{"formula": "β-Si3N4", "case": "Fe substitutional on Si, energetically preferred configuration in each charge state", "xc": "r²SCAN", "remark": "not checked against measurements", "ε(2−/−) − E_v [eV]": 3.34, "rate of change with pressure of E_T − E_V for the (-1/-2) level [meV/GPa]": 15, "rate of change with pressure of E_C − E_T for the (-1/-2) level [meV/GPa]": -1}
{"formula": "4H-SiC", "sg": "P63mc", "case": "Mg on Si's site next to vanadium (V, which isn't a vacancy) on Si's site, in its lowest form at each charge", "xc": "HSE", "remark": "its two charges lie on unlike sites or axes; not checked against measurements", "ε(2−/−) − E_v [eV]": 2.03, "rate of change with pressure of E_T − E_V for the (-1/-2) level [meV/GPa]": 15, "rate of change with pressure of E_C − E_T for the (-1/-2) level [meV/GPa]": -12}
{"formula": "ferroelectric orthorhombic HfO2", "case": "C-N pair (C_O–N_O), energetically preferred configuration in each charge state", "xc": "r²SCAN", "remark": "not checked against measurements", "ε(0/+) − E_v [eV]": 2.68, "rate of change with pressure of E_T − E_V for the (+1/0) level [meV/GPa]": -11, "rate of change with pressure of E_C − E_T for the (+1/0) level [meV/GPa]": 22}
{"formula": "vanadium on W's site in free-standing monolayer WSi2N4", "xc": "rev-vdW-DF2", "remark": "such values missed their lab check", "acceptor ionization energy (−/0) [eV]": 0.49, "E_c − ε(−/0) [eV]": 1.59, "(0/-1) transition level referenced to vacuum [eV]": -4.86}
{"formula": "rhombohedral AlLaO3", "sg": "R-3c, No. 167", "case": "F-vacancy pair (F_O–V_La), energetically preferred configuration in each charge state", "xc": "HSEsol", "remark": "not checked against measurements", "acceptor ionization energy (−/0) [eV]": 0.48}
{"formula": "Al7BN8", "sg": "Cm, No. 8", "case": "Mo interstitial, ordered alloy", "xc": "G₀W₀@r2SCAN + r2SCAN relaxation energies", "remark": "a lower state may be missing; less sure for a partly filled d or f shell; an unsure finite-size correction; the host's gap may be too narrow; not converged with the cell's size; not checked against measurements", "ε(3+/5+) − E_v [eV]": 1.23}
{"formula": "alpha-quartz SiO2", "sg": "P3221, No. 154", "case": "As-Zr pair (As_Si–Zr_Si), total spin moment of 0 μB in the +1 charge state and 1 μB in the 0 charge state", "xc": "HSE", "remark": "one charge is never the lowest (negative U)", "ε(0/+) − E_v [eV]": 4.35, "donor ionization energy (0/+) [eV]": 3.48}
{"formula": "c-BAs", "case": "Sc substitutional on B, energetically preferred configuration in each charge state", "xc": "HSE", "remark": "not checked against measurements", "ε(0/+) − E_v [eV]": 0.15, "rate of change with pressure of E_T − E_V for the (+1/0) level [meV/GPa]": -11, "rate of change with pressure of E_C − E_T for the (+1/0) level [meV/GPa]": 4}
{"formula": "ZrHfO4", "sg": "P21, No. 4", "case": "Ag interstitial, ordered alloy", "xc": "r2SCAN with HSE06 band edges", "remark": "a lower state may be missing; less sure for a partly filled d or f shell; the carriers may be the host's own; the host's gap may be too narrow", "ε(2+/3+) − E_v [eV]": 0.96, "E_c − ε(2+/3+) [eV]": 4.74, "ε(+/2+) − E_v [eV]": 1.42, "E_c − ε(+/2+) [eV]": 4.29}
{"formula": "Al2SbAs", "sg": "P-4m2, No. 115", "case": "Ru interstitial, ordered alloy", "xc": "HSE", "remark": "a lower state may be missing; spin-orbit coupling matters here, and is left out; less sure for a partly filled d or f shell; this method missed its lab check", "ε(0/+) − E_v [eV]": 0.77, "donor ionization energy (0/+) [eV]": 0.58}
{"formula": "Al7GaN8", "sg": "Cm, No. 8", "case": "P substitutional on Ga, ordered alloy", "xc": "r2SCAN with HSE06 band edges", "remark": "the host's gap may be too narrow", "ε(2−/0) − E_v [eV]": 4.73, "E_c − ε(2−/0) [eV]": 0.50}
{"formula": "Se_S in free-standing puckered monolayer SnS", "xc": "dielectric-dependent range-separated hybrid r2SCAN", "remark": "the defect holds the carrier little better than the perfect sheet does; one charge is never the lowest in HSE06 (negative U); such values missed their lab check", "ε(0/+) − E_v [eV]": 0.27, "donor ionization energy (0/+) [eV]": 2.82, "(+1/0) transition level referenced to vacuum [eV]": -5.41}
{"formula": "corundum (Al2O3)", "case": "Zn-H pair (Zn_Al–H_i), total spin moment of 1 μB in the +1 charge state and 0 μB in the 0 charge state", "xc": "r²SCAN", "remark": "this method missed its lab check", "ε(0/+) − E_v [eV]": 0.19, "donor ionization energy (0/+) [eV]": 6.96}
{"formula": "zircon-type ZrSiO4", "case": "K substitutional on Si", "xc": "DD-RSH-CAM", "remark": "the carriers may be the host's own; a charge may not be stable", "ε(2+/3+) − E_v [eV]": 1.35, "E_c − ε(2+/3+) [eV]": 6.65}
{"formula": "zincblende InP", "case": "Nb substitutional on In, energetically preferred configuration in each charge state", "xc": "DD-r2SCAN", "ε(+/2+) − E_v [eV]": 0.28, "rate of change with pressure of E_T − E_V for the (+2/+1) level [meV/GPa]": -20, "rate of change with pressure of E_C − E_T for the (+2/+1) level [meV/GPa]": 107}
{"formula": "w-InN", "case": "Pt interstitial", "xc": "r2SCAN with HSE06 band edges", "remark": "an unsure finite-size correction; a lower state may be missing; spin-orbit coupling matters here, and is left out; less sure for a partly filled d or f shell; this method missed its lab check", "ε(+/2+) − E_v [eV]": 0.38, "E_c − ε(+/2+) [eV]": 0.30}
{"formula": "Cr_Mo in free-standing monolayer Janus 2H-MoSSe", "xc": "dielectric-dependent range-separated hybrid r2SCAN", "remark": "such values missed their lab check", "ε(0/+) − E_v [eV]": 0.16, "donor ionization energy (0/+) [eV]": 2.43, "(+1/0) transition level referenced to vacuum [eV]": -6.17, "acceptor ionization energy (−/0) [eV]": 1.98, "E_c − ε(−/0) [eV]": 0.61, "(0/-1) transition level referenced to vacuum [eV]": -4.35}
{"formula": "ZnGaInO4", "sg": "P2/m, No. 10", "case": "Al-vacancy pair (Al_Ga–V_Zn), cation-ordered structure, total magnetic moment 0 μB for q = 0 and 1 μB for q = -1, metastable configuration at q = 0", "xc": "HSE", "remark": "one charge is never the lowest (negative U); may be a broken-symmetry spin state", "acceptor ionization energy (−/0) [eV]": 0.82, "E_c − ε(−/0) [eV]": 2.20}
{"formula": "rutile GeO2", "case": "Nb substitutional on Ge, total spin moment of 0 μB in the +1 charge state and 1 μB in the 0 charge state", "xc": "HISS", "remark": "this method missed its lab check", "ε(0/+) − E_v [eV]": 3.34, "donor ionization energy (0/+) [eV]": 1.70}
{"formula": "diamond (C)", "case": "C self-interstitial, total spin moment of 0 μB in the 0 charge state and 1 μB in the -1 charge state", "xc": "DD-r2SCAN", "remark": "the spin is unsure; may be a broken-symmetry spin state", "acceptor ionization energy (−/0) [eV]": 4.48, "E_c − ε(−/0) [eV]": 1.11}
{"formula": "wurtzite GaN", "case": "Be-Ca pair (Be_Ga–Ca_Ga), total spin moment of 1 μB in the -1 charge state and 0 μB in the -2 charge state", "xc": "HISS", "remark": "the pair isn't bound at some charges; this method missed its lab check", "ε(2−/−) − E_v [eV]": 1.80, "E_c − ε(2−/−) [eV]": 2.26}
{"formula": "bixbyite In2O3", "case": "C substitutional on O, total spin moment of 0 μB in the +6 charge state and 1 μB in the +5 charge state", "xc": "HSE", "remark": "it has rearranged away from the named sites; one charge is never the lowest (negative U); an unsure charge correction", "ε(5+/6+) − E_v [eV]": 1.47, "E_c − ε(5+/6+) [eV]": 1.14}
{"formula": "ZnMgSe2", "sg": "P-4m2, No. 115", "case": "Ar interstitial, ordered alloy", "xc": "DD-RSH-CAM", "remark": "the carriers may be the host's own; a lower state may be missing; this method missed its lab check", "ε(0/2+) − E_v [eV]": 1.09, "E_c − ε(0/2+) [eV]": 2.66}
{"formula": "rhombohedral Bi2Se3", "sg": "R-3m, No. 166", "case": "Ag interstitial", "xc": "r2SCAN+rVV10 with HSE06 band edges + a hydrogenic model with r2SCAN's band mass", "remark": "a lower state may be missing; spin-orbit coupling matters here, and is left out; less sure for a partly filled d or f shell; this method missed its lab check", "ε(0/+) − E_v [eV]": 0.81, "donor ionization energy (0/+) [eV]": 0.00}